Computed values

a collision-limit estimate on ωB97M(2)//PBE0-D3(BJ) gives the gas-phase reaction W(C6H6)2 → W(C6H6) + C6H6 (remark: not checked against measurements; far from the other functionals; a ground state's spin is unsure) a log10 of an upper bound on the high-pressure rate constant in s⁻¹ (200 °C) of -27.5 and a log10 of an upper bound on the high-pressure rate constant in s⁻¹ (300 °C) of -19.3.
a collision-limit estimate on ωB97M-V//PBE0-D3(BJ) gives the gas-phase reaction MoCl5(NiPr2) → MoCl5 + NiPr2 (remark: not checked against measurements; unsure, as CCSD(T) disagrees; spin-contaminated; at the collision or kT/h limit) a log10 of an upper bound on the high-pressure rate constant in s⁻¹ (300 °C) of 13.1.
a collision-limit estimate on r2SCAN-D4//PBE0-D3(BJ) predicts that the gas-phase reaction ZnCpMe → ZnMe + Cp (remark: not checked against measurements) has a log10 of an upper bound on the high-pressure rate constant in s⁻¹ (200 °C) of -12.4, a log10 of an upper bound on the high-pressure rate constant in s⁻¹ (300 °C) of -6.9 and a log10 of an upper bound on the high-pressure rate constant in s⁻¹ (400 °C) of -3.0.
a collision-limit estimate on CCSD(T)//PBE0-D3(BJ) gives the gas-phase reaction AlBr3(py) → AlBr3 + pyridine (py: pyridine) (remark: not checked against measurements) a log10 of an upper bound on the high-pressure rate constant in s⁻¹ (200 °C) of 0.1.
a collision-limit estimate on CCSD(T)//PBE0-D3(BJ) predicts that the gas-phase reaction PtF6 → PtF5 + F (remark: not checked against measurements; spin-orbit coupling is treated only roughly; the program warned about an electronic state) has a log10 of an upper bound on the high-pressure rate constant in s⁻¹ (200 °C) of -1.5, a log10 of an upper bound on the high-pressure rate constant in s⁻¹ (300 °C) of 2.0 and a log10 of an upper bound on the high-pressure rate constant in s⁻¹ (400 °C) of 4.4.
a collision-limit estimate on PBE0-D3(BJ) gives the gas-phase reaction Li(C5Me5) → Li + C5Me5 (remark: not checked against measurements) a log10 of an upper bound on the high-pressure rate constant in s⁻¹ (200 °C) of -15.0, a log10 of an upper bound on the high-pressure rate constant in s⁻¹ (300 °C) of -9.4 and a log10 of an upper bound on the high-pressure rate constant in s⁻¹ (400 °C) of -5.5.
a collision-limit estimate on ωB97M-V//PBE0-D3(BJ) predicts that the gas-phase reaction InMe2(SiCl3) → InMe2 + SiCl3 (remark: not checked against measurements) has a log10 of an upper bound on the high-pressure rate constant in s⁻¹ (200 °C) of -11.8, a log10 of an upper bound on the high-pressure rate constant in s⁻¹ (300 °C) of -6.3 and a log10 of an upper bound on the high-pressure rate constant in s⁻¹ (400 °C) of -2.5.
a collision-limit estimate on PBE0-D3(BJ) gives the gas-phase reaction LaCp2(SiMe3) → LaCp2 + SiMe3 (remark: not checked against measurements) a log10 of an upper bound on the high-pressure rate constant in s⁻¹ (200 °C) of -4.2, a log10 of an upper bound on the high-pressure rate constant in s⁻¹ (300 °C) of 0.1 and a log10 of an upper bound on the high-pressure rate constant in s⁻¹ (400 °C) of 3.1.
a collision-limit estimate on r2SCAN-D4//PBE0-D3(BJ) predicts that the gas-phase reaction ZrCpCl3 → ZrCpCl2 + Cl (remark: not checked against measurements) has a log10 of an upper bound on the high-pressure rate constant in s⁻¹ (200 °C) of -34.1, a log10 of an upper bound on the high-pressure rate constant in s⁻¹ (300 °C) of -25.3 and a log10 of an upper bound on the high-pressure rate constant in s⁻¹ (400 °C) of -19.0.
a collision-limit estimate on ωB97M(2)//PBE0-D3(BJ) gives the gas-phase reaction BMe2(CF3) → BMe2 + CF3 (remark: not checked against measurements) a log10 of an upper bound on the high-pressure rate constant in s⁻¹ (200 °C) of -29.8, a log10 of an upper bound on the high-pressure rate constant in s⁻¹ (300 °C) of -21.1 and a log10 of an upper bound on the high-pressure rate constant in s⁻¹ (400 °C) of -15.1.